Simulation summary

formula  system  theory  remark  k_iz (Maxwellian, T_e = 2 eV) [m³/s]  k_iz (Maxwellian, T_e = 3 eV) [m³/s]  k_iz (Maxwellian, T_e = 5 eV) [m³/s]  k_iz (Maxwellian, T_e = 10 eV) [m³/s]
gaseous VCl3(NCO)  name: trichloro(isocyanato)vanadium  binary-encounter-Bethe (BEB) theory on Hartree-Fock orbitals with an ωB97M-V threshold  not checked against measurements; Hartree-Fock's electronic state may differ from DFT's  1.8e-16  1.8e-15  1.5e-14  9e-14
gaseous MgCp(SMe)  name: (cyclopentadienyl)(methanethiolato)magnesium  binary-encounter-Bethe (BEB) theory on Hartree-Fock orbitals with an ωB97M-V threshold  not checked against measurements  1.1e-15  7.1e-15  3.7e-14  1.6e-13
gaseous NSi2H6  name: disilylaminyl radical  binary-encounter-Bethe (BEB) theory on Hartree-Fock orbitals with an ωB97M-V threshold  not checked against measurements  1.6e-16  1.6e-15  1.2e-14  6.7e-14
gaseous Co(allyl)(CO)  name: (allyl)(carbonyl)cobalt  binary-encounter-Bethe (BEB) theory on Hartree-Fock orbitals with an ωB97M-V threshold  not checked against measurements; its ionization threshold is unsure; Hartree-Fock's electronic state may differ from DFT's  6.8e-16  3.6e-15  1.8e-14  8.4e-14
gaseous InMe(NEtMe)  name: (ethylmethylamido)(methyl)indium  binary-encounter-Bethe (BEB) theory on Hartree-Fock orbitals with an ωB97M-V threshold  not checked against measurements  9.1e-16  5.2e-15  2.7e-14  1.3e-13
gaseous SiF2(NEt2)  name: (diethylamido)difluorosilicon  binary-encounter-Bethe (BEB) theory on Hartree-Fock orbitals with an ωB97M-V threshold  not checked against measurements  3.3e-16  2.4e-15  1.6e-14  9.5e-14
gaseous IrF4  name: iridium tetrafluoride  binary-encounter-Bethe (BEB) theory on Hartree-Fock orbitals with an ωB97M-V threshold  not checked against measurements; Hartree-Fock's electronic state may differ from DFT's  1.3e-17  2.2e-16  2.9e-15  2.7e-14
gaseous SbOF2  name: difluorooxoantimony  binary-encounter-Bethe (BEB) theory on Hartree-Fock orbitals with an ωB97M-V threshold  not checked against measurements  3.8e-17  4.6e-16  4.2e-15  3e-14
gaseous Si(OMe)3(OiPr)  name: isopropoxytrimethoxysilane  binary-encounter-Bethe (BEB) theory on Hartree-Fock orbitals with an ωB97M-V threshold  not checked against measurements  2.3e-16  2.5e-15  2.1e-14  1.3e-13
gaseous Ru(C2H4)(CO)4  name: tetracarbonyl(ethylene)ruthenium  binary-encounter-Bethe (BEB) theory on Hartree-Fock orbitals with an ωB97M-V threshold  not checked against measurements; Hartree-Fock's electronic state may differ from DFT's  5.2e-16  3.6e-15  2.2e-14  1.2e-13
gaseous BCl2I  name: dichloroiodoborane  binary-encounter-Bethe (BEB) theory on Hartree-Fock orbitals with an ωB97M-V threshold  not checked against measurements  3.6e-16  2.9e-15  1.9e-14  9.4e-14
gaseous IrCp(CO)  name: carbonyl(cyclopentadienyl)iridium  binary-encounter-Bethe (BEB) theory on Hartree-Fock orbitals with an ωB97M-V threshold  not checked against measurements; Hartree-Fock's electronic state may differ from DFT's; a ground state's spin is unsure  9.6e-16  5.5e-15  2.9e-14  1.3e-13
gaseous BMe2(NHMe)  name: dimethyl(methylamino)borane  binary-encounter-Bethe (BEB) theory on Hartree-Fock orbitals with an ωB97M-V threshold  not checked against measurements  2.3e-16  2e-15  1.5e-14  8.3e-14
gaseous B(SiH3)Cl2  name: dichloro(silyl)borane  binary-encounter-Bethe (BEB) theory on Hartree-Fock orbitals with an ωB97M-V threshold  not checked against measurements  1.9e-16  1.9e-15  1.5e-14  8.2e-14
gaseous BClBr2  name: dibromochloroborane  binary-encounter-Bethe (BEB) theory on Hartree-Fock orbitals with an ωB97M-V threshold  not checked against measurements  2.4e-16  2.3e-15  1.6e-14  8.7e-14
gaseous GeFCl2  name: dichlorofluorogermyl radical  binary-encounter-Bethe (BEB) theory on Hartree-Fock orbitals with an ωB97M-V threshold  not checked against measurements  1.3e-16  1.3e-15  1e-14  5.9e-14
gaseous TeF  name: tellurium monofluoride  binary-encounter-Bethe (BEB) theory on Hartree-Fock orbitals with an ωB97M-V threshold  not checked against measurements  3.2e-16  2.1e-15  1.1e-14  4.6e-14
gaseous GaCl3(NH3)  name: amminetrichlorogallium  binary-encounter-Bethe (BEB) theory on Hartree-Fock orbitals with an ωB97M-V threshold  not checked against measurements  2.4e-16  2.4e-15  1.8e-14  9.9e-14
gaseous ScHCl2  name: dichlorohydridoscandium  binary-encounter-Bethe (BEB) theory on Hartree-Fock orbitals with an ωB97M-V threshold  not checked against measurements; Hartree-Fock's electronic state may differ from DFT's  1.9e-16  1.9e-15  1.4e-14  7.3e-14
gaseous Sn(GeH3)Cl3  name: trichloro(germyl)tin  binary-encounter-Bethe (BEB) theory on Hartree-Fock orbitals with an ωB97M-V threshold  not checked against measurements  2.7e-16  2.8e-15  2.1e-14  1.2e-13
gaseous AsOI2  name: diiodooxoarsenic  binary-encounter-Bethe (BEB) theory on Hartree-Fock orbitals with an ωB97M-V threshold  not checked against measurements  5.7e-16  4.4e-15  2.6e-14  1.2e-13
gaseous ZnCl(OCH2CF3)  name: chloro(2,2,2-trifluoroethoxo)zinc  binary-encounter-Bethe (BEB) theory on Hartree-Fock orbitals with an ωB97M-V threshold  not checked against measurements  1.3e-16  1.3e-15  1.1e-14  6.6e-14
gaseous W(N2)  name: (dinitrogen)tungsten  binary-encounter-Bethe (BEB) theory on Hartree-Fock orbitals with an ωB97M-V threshold  not checked against measurements; its ionization threshold is unsure; Hartree-Fock's electronic state may differ from DFT's; a ground state's spin is unsure  1.1e-15  5.5e-15  2.3e-14  8.3e-14
gaseous Si(SiH3)F2  name: difluoro(silyl)silicon  binary-encounter-Bethe (BEB) theory on Hartree-Fock orbitals with an ωB97M-V threshold  not checked against measurements  2.6e-16  1.8e-15  1.1e-14  5.6e-14